First-principles data

Compound	System	Theory	Remark	Result
indium zinc oxide (amorphous, 1 In per 3 Zn)	O atom (neighbours Zn at 1.90 Å (which has 4 O), Zn at 1.95 Å (4 O), Zn at 1.97 Å (4 O), Zn at 2.05 Å (4 O)), quenched structure 7, no defects	LAK ΔSCF on r²SCAN geometries	not checked against measurements; a learned potential made the glass	core-level O 1s binding-energy shift (relative to its element's mean in the defect-free film) 0.02 eV
amorphous In-Ga-Zn oxide (In:Ga:Zn = 2:1:2)	O atom (neighbours Ga at 1.89 Å (which has 4 O), Zn at 1.97 Å (4 O), Zn at 2.01 Å (4 O), In at 2.25 Å (6 O); 3.89 Å from the defect) at an O vacancy (charge +2; the missing O was bonded to 1 In, 1 Ga and 1 Zn; nearest metals Zn at 2.7 Å, Zn at 2.7 Å, Ga at 2.8 Å, In at 3.1 Å and Ga at 3.6 Å)	LAK ΔSCF on r²SCAN geometries	not checked against measurements; a learned potential made the glass; includes a lasting rearrangement of the glass; without the cell's charged background, about 0.2 eV higher per unit of positive charge	core-level O 1s binding-energy shift (relative to its element's mean in the defect-free film) 0.67 eV
a-InGaZnO4 model prepared by cooling at 270 K/ps	hydroxyl's O at interstitial H (charge -1; with two electrons trapped on metals)	HSE06 ΔSCF on r²SCAN geometries	a learned potential made the glass; without the cell's charged background, about 0.2 eV higher per unit of positive charge; some sites may ionize in a larger cell; some sites aren't minima in HSE06; most sites include a lasting rearrangement of the glass; most sites are probably less stable than at charge +1	core-level O 1s binding-energy shift (relative to its element's mean in the defect-free film, mean over the 5 sites where it's bonded to 1 In and 2 Zn) 1.21 eV
gallium zinc oxide (amorphous, 2 Ga per 1 Zn)	O atom (neighbours Ga at 1.82 Å (which has 4 O), Ga at 1.86 Å (4 O), Zn at 1.96 Å (4 O); 3.9 Å from the defect) at an O vacancy with one H 2.3 Å away (charge -1; as H on metal; the missing O was bonded to 2 Ga and 1 Zn; the metals nearest to the vacant site are Zn at 1.2 Å, Ga at 1.7 Å, Ga at 2.5 Å, Ga at 3.0 Å and Ga at 3.1 Å)	LAK ΔSCF on r²SCAN geometries	not checked against measurements; a learned potential made the glass; metals trap two of the electrons; without the cell's charged background, about 0.2 eV higher per unit of positive charge	core-level O 1s binding-energy shift (relative to its element's mean in the defect-free film) -0.41 eV
m-hafnium oxide	(Mg_Hf + W_Hf) complex, charge 0, atom: O with 1 W at 1.82 Å, 1 Hf at 2.16 Å and 1 Mg at 2.38 Å, 1.8 Å from the defect	HSE06 ΔSCF on r²SCAN geometries	such values missed their lab check	core-level O 1s binding-energy shift (relative to the same site in the perfect crystal) 0.69 eV; core-level O 1s binding-energy shift (relative to the mean over O's sites in the perfect crystal) 0.43 eV
(0001)-oriented wurtzite-phase ZnO, surface-hydroxylated to 5.6 bridging OH groups/nm²	O atom (in HO2; bonded to H and O, and to Zn of the surface; donating an H bond to O) of the adsorbed product of the step OH* + H2O2 → OOH* + H2O, θ = 0.92 nm⁻²	PBEsol ΔSCF on r²SCAN+rVV10 geometries	not checked against measurements; the slab has an unscreened polarization field; the product may have lower forms; less sure, as electrons probably drifted into a level that the hole pulls down	core-level O 1s binding-energy shift (relative to O bonded to H and O in gaseous H2O2) -5.21 eV
a-ZrO2 on a-Al2O3	O atom (bonded to 2 Zr at 1.97 to 2.00 Å with an angle of 142°; 5.4 Å from the defect's centre; 5.1 Å into the amorphous ZrO2 from the other interface) at an O vacancy (charge 0; 1.8 Å into the amorphous ZrO2 from the interface) in a stack	r²SCAN ΔSCF on HSE06 geometries	atoms' shifts narrowly missed their lab check; one small model of the interface	core-level O 1s binding-energy shift (relative to the same atom without the defect) -0.06 eV
Si(001)/SiO2/ZrO2 stack	O atom (bonded to 1 H at 0.99 Å and 2 Si at 1.79 to 1.80 Å; bonded to the added H; at the Si/SiO2 interface at the channel's upper face) at interstitial H (charge +1; 1.0 Å into the amorphous SiO2 from the Si/SiO2 interface at the channel's upper face) in a stack	PBEsol ΔSCF on HSE06 geometries	atoms' shifts narrowly missed their lab check; one small model of the interface	core-level O 1s binding-energy shift (relative to the same atom without the defect) 2.57 eV; initial-state part of the O 1s shift (relative to the same atom without the defect) 2.30 eV; final-state (screening) part of the O 1s shift (relative to the same atom without the defect) 0.27 eV